## interstitial H near the interface of SiO2 on Si(001) under 1.5% biaxial compression, 1.4 Å into the amorphous SiO2 from interface 1, bonded to 1 Si at charge +1, bonded to 1 O at charge -1, Fermi level at the VBM of Si, against H2 molecules
r²SCAN results
remark: one site in one model; its rebonding leaves an atom further out short of a bond; the H stays a proton, with its electrons on the stack's own atoms; not checked against measurements
formation energy (charge 0): 0.82 eV
formation energy (charge -1): 1.67 eV